DFT results

Within r2SCAN, MgCu$_{2}$ (P6/mmm, hexagonal) is found to have a Debye temperature Θ$_{D}$ from the average sound velocity of 359.9 K. As measured, MgCu2 (C15, Fd-3m) has a Debye temperature of 336 K (from elastic constants).